First-principles data

Calculations on a (112̄0)-oriented BaSc₂S₃ surface (space group No. 164) (d_slab = 5.7 Å) with optB88-vdW yield a workfunction of 2.61 eV.

Calculations on Zr3InC (space group Pm-3m) with DFT-PBEsol yield a formation energy of -0.62 eV/atom.

Calculations on a (112̄0)-oriented Zr₆AlN surface (space group No. 148) (d_slab = 12.6 Å) with DFT-PBEsol yield a surface energy σ of 1.91 J m-2.

With DFT-r2SCAN, we obtain for a (110)-oriented Cs₂RbScF₆ surface (space group No. 225) (d_slab = 6.6 Å) a calculated direct gap Eg,dir of 6.337 eV.

With MS1, we obtain for a (001) slab of Mg₄PdBi (thickness ≈ 10 Å, indices referred to the ordered cell) a workfunction of 3.68 eV.

With BEEF-vdW, we obtain for AlGa₅Si₆P₆ (space group No. 8) a V/N of 20.8 A^3/atom.

Calculations on a sheet of Ta2CrS6 (space group C2/m) (1 layer) with rVV10 yield a workfunction of 5.42 eV.

With DFT-r2SCAN, we obtain for a (010)-oriented La₂IrPd surface (space group No. 38) (d_slab = 5.9 Å) a D(E) averaged from about 0.2 eV below to about 0.2 eV above EF of 0.659 states/eV per atom.

With HSEsol, we obtain for an atomically thin sheet of ordered Hf₀.₆Zr₀.₄Se₂ a calculated maximum gap around the Fermi energy of 1.233 eV and a calculated highest occupied to lowest unoccupied eigenvalue gap of 1.233 eV.

With PET-OMat-S (machine-learned potential), we obtain for Hg₂MgZn₇Se₂Te₈ (space group No. 8) a bulk modulus B of 40 GPa.

With DFT-r2SCAN, we obtain for a (110)-oriented CaAu₃Sn₃ surface (space group No. 11) (d_slab = 8.0 Å) a surface energy σ of 0.55 J m-2.

Calculations on CuBiO₂ (space group No. 2) with DFT-r2SCAN yield a calculated maximum gap around the Fermi energy of 1.156 eV and a calculated highest occupied to lowest unoccupied eigenvalue gap of 1.156 eV.

With DFT-HSE06, we obtain for a (100)-oriented ordered Hg₀.₆Zn₀.₄Te surface (space group No. 119) (d_slab = 8.9 Å) an ionisation energy of 5.41 eV.

Calculations on a neutral Cu-on-Pd antisite defect (next to 4 Cu and 8 Pd) in NbPd₆Cu (space group No. 123) (supercell size: 32 atoms) with DFT (LDA) yield a D(E) averaged from about 0.4 eV below to about 0.4 eV above EF of 0.718 states/eV per atom.

Calculations on SnGeSb3O10 (space group C2) with DFT-r2SCAN (remark: doubtful: the average over energy may be far from the value at the Fermi level itself, and can even change the other way) yield a D(E) averaged from about 0.4 eV below to about 0.4 eV above EF of 0.175 states/eV per atom.

Calculations on BeZn3Se3S (space group R3m) with DFT-HSE06 yield a formation energy of -0.90 eV/atom.

Calculations on La2Fe2CoPtB4 (space group C222) with BEEF-vdW (remark: doubtful: the average over energy may be far from the value at the Fermi level itself, and can even change the other way) yield a D(E) averaged from about 0.4 eV below to about 0.4 eV above EF of 0.501 states/eV per atom.

With DFT-r2SCAN, we obtain for a (001)-oriented Sc₃BiTe₂ surface (space group No. 71) (d_slab = 12.4 Å) a workfunction of 3.19 eV.

Calculations on a neutral Sc-on-Ir antisite in ScTiIrCo (space group F-43m) (32-atom cell) with DFT-PBEsol yield a D(E) averaged from about 0.4 eV below to about 0.4 eV above EF of 0.816 states/eV per atom, a spin polarization near the Fermi level of 8.00 %, a total spin magnetic moment of the cell of 4.992 μB and a maximum spin magnetic moment on a single atom of 0.812 μB.

With r²SCAN+D3(BJ)-ATM, we obtain for In₅GaSe₃S₃ (space group No. 8) an orientationally averaged effective hole mass (harmonic average) of 0.318 mₑ.

Calculations on the (10-10) surface of Mn3Cu4Ge2 (space group P-62m) (17.9 Å film) with HISS (remark: doubtful: it includes the strain energy of another functional's geometry) yield a surface energy σ of 0.95 J m-2.

With HISS, we obtain for the (010) surface of Sr2Bi2O2S3 (space group C2/m) (4.0 Å film) an ionisation energy of 6.27 eV.

With r²SCAN+rVV10, we obtain for CaYPS (space group No. 160) (remark: doubtful) a me* of 0.31 mₑ.

Calculations on the (10-10) surface of Ti3W3Al2 (space group R32) (8.2 Å film) with optB88-vdW (remark: doubtful: it includes the strain energy of another functional's geometry) yield a surface energy σ of 2.31 J m-2.